First-principles data

1. rock-salt YSb (Fm-3m), on the lattice of YBi: HSE06 calculated E_gap 0.00 eV